DFT results

When the gas-phase reaction SiMe3(CH2tBu) → SiMe3 + CH2tBu is calculated with PBE0-D3(BJ), the length of the Si-C bond to the dissociating ligand before dissociation is 1.891 Å, the summed Wiberg-Mayer bond order to the departing ligand is 0.88, the relaxed stretching force constant of the bond being broken is 264 N/m, the q_Bader(leaving ligand) in the reactant is -0.70 e and the electronic dissociation energy to unrelaxed fragments is 407 kJ mol⁻¹.

When the gas-phase reaction SiMe → Si + Me is calculated with PBE0-D3(BJ), the length of the Si-C bond to the dissociating ligand before dissociation is 1.888 Å, the summed Wiberg-Mayer bond order to the departing ligand is 1.02, the relaxed stretching force constant of the bond being broken is 245 N/m, the q_Bader(leaving ligand) in the reactant is -0.73 e and the electronic dissociation energy to unrelaxed fragments is 337 kJ mol⁻¹.

We ran PBE0-D3(BJ) on the gas-phase reaction Si(tBu)(OMe)3 → Si(OMe)3 + tBu and found that its length of the Si-C bond to the dissociating ligand before dissociation is 1.867 Å, its summed Wiberg-Mayer bond order to the departing ligand is 0.79, its relaxed stretching force constant of the bond being broken is 289 N/m, its q_Bader(leaving ligand) in the reactant is -0.68 e and its electronic dissociation energy to unrelaxed fragments is 400 kJ mol⁻¹.

When the gas-phase reaction Si(vinyl)F3 → SiF3 + vinyl is calculated with PBE0-D3(BJ), the length of the Si-C bond to the dissociating ligand before dissociation is 1.824 Å, the summed Wiberg-Mayer bond order to the departing ligand is 0.85, the relaxed stretching force constant of the bond being broken is 346 N/m, the q_Bader(leaving ligand) in the reactant is -0.67 e and the electronic dissociation energy to unrelaxed fragments is 468 kJ mol⁻¹.

We ran PBE0-D3(BJ) on the gas-phase reaction SiMe3(vinyl) → SiMe3 + vinyl and found that its length of the Si-C bond to the dissociating ligand before dissociation is 1.869 Å, its summed Wiberg-Mayer bond order to the departing ligand is 0.87, its relaxed stretching force constant of the bond being broken is 291 N/m, its q_Bader(leaving ligand) in the reactant is -0.73 e and its electronic dissociation energy to unrelaxed fragments is 438 kJ mol⁻¹.

When the gas-phase reaction SiEtCl3 → SiCl3 + Et is calculated with PBE0-D3(BJ), the length of the Si-C bond to the dissociating ligand before dissociation is 1.848 Å, the summed Wiberg-Mayer bond order to the departing ligand is 0.86, the relaxed stretching force constant of the bond being broken is 300 N/m, the q_Bader(leaving ligand) in the reactant is -0.62 e and the electronic dissociation energy to unrelaxed fragments is 408 kJ mol⁻¹.

We ran PBE0-D3(BJ) on the gas-phase reaction SiMe3(NHSiMe3) → SiMe2(NHSiMe3) + Me and found that its length of the Si-C bond to the dissociating ligand before dissociation is 1.874 Å, its summed Wiberg-Mayer bond order to the departing ligand is 0.85, its relaxed stretching force constant of the bond being broken is 280 N/m, its q_Bader(leaving ligand) in the reactant is -0.72 e and its electronic dissociation energy to unrelaxed fragments is 423 kJ mol⁻¹.

When the gas-phase reaction SiH3(tBu) → SiH3 + tBu is calculated with PBE0-D3(BJ), the length of the Si-C bond to the dissociating ligand before dissociation is 1.891 Å, the summed Wiberg-Mayer bond order to the departing ligand is 0.88, the relaxed stretching force constant of the bond being broken is 261 N/m, the q_Bader(leaving ligand) in the reactant is -0.66 e and the electronic dissociation energy to unrelaxed fragments is 361 kJ mol⁻¹.

When the gas-phase reaction SiH3(vinyl) → SiH3 + vinyl is calculated with PBE0-D3(BJ), the length of the Si-C bond to the dissociating ligand before dissociation is 1.859 Å, the summed Wiberg-Mayer bond order to the departing ligand is 0.94, the relaxed stretching force constant of the bond being broken is 303 N/m, the q_Bader(leaving ligand) in the reactant is -0.71 e and the electronic dissociation energy to unrelaxed fragments is 425 kJ mol⁻¹.

When the gas-phase reaction SiH3(nPr) → SiH3 + nPr is calculated with PBE0-D3(BJ), the length of the Si-C bond to the dissociating ligand before dissociation is 1.875 Å, the summed Wiberg-Mayer bond order to the departing ligand is 0.93, the relaxed stretching force constant of the bond being broken is 281 N/m, the q_Bader(leaving ligand) in the reactant is -0.67 e and the electronic dissociation energy to unrelaxed fragments is 395 kJ mol⁻¹.

When the gas-phase reaction SiCl4(CO) → SiCl4 + CO is calculated with PBE0-D3(BJ) (remark: a ligand is only loosely held), the length of the Si-C bond to the dissociating ligand before dissociation is 3.889 Å, the summed Wiberg-Mayer bond order to the departing ligand is 0.00, the q_Bader(leaving ligand) in the reactant is 0.00 e and the electronic dissociation energy to unrelaxed fragments is 6 kJ mol⁻¹.

When the gas-phase reaction Si(CH2tBu)Cl3 → SiCl3 + CH2tBu is calculated with PBE0-D3(BJ), the length of the Si-C bond to the dissociating ligand before dissociation is 1.855 Å, the summed Wiberg-Mayer bond order to the departing ligand is 0.87, the relaxed stretching force constant of the bond being broken is 287 N/m, the q_Bader(leaving ligand) in the reactant is -0.61 e and the electronic dissociation energy to unrelaxed fragments is 412 kJ mol⁻¹.

When the gas-phase reaction SiCl2(C2H4) → SiCl2 + C2H4 is calculated with PBE0-D3(BJ), the length of the Si-C bond to the dissociating ligand before dissociation is 1.812 Å, the summed Wiberg-Mayer bond order to the departing ligand is 1.74, the q_Bader(leaving ligand) in the reactant is -1.27 e and the electronic dissociation energy to unrelaxed fragments is 335 kJ mol⁻¹.

When the gas-phase reaction SiMe3(OEt) → SiMe2(OEt) + Me is calculated with PBE0-D3(BJ), the length of the Si-C bond to the dissociating ligand before dissociation is 1.870 Å, the summed Wiberg-Mayer bond order to the departing ligand is 0.85, the relaxed stretching force constant of the bond being broken is 284 N/m, the q_Bader(leaving ligand) in the reactant is -0.71 e and the electronic dissociation energy to unrelaxed fragments is 428 kJ mol⁻¹.

We ran PBE0-D3(BJ) on the gas-phase reaction Si(iBu)Cl3 → SiCl3 + iBu and found that its length of the Si-C bond to the dissociating ligand before dissociation is 1.853 Å, its summed Wiberg-Mayer bond order to the departing ligand is 0.87, its relaxed stretching force constant of the bond being broken is 293 N/m, its q_Bader(leaving ligand) in the reactant is -0.62 e and its electronic dissociation energy to unrelaxed fragments is 413 kJ mol⁻¹.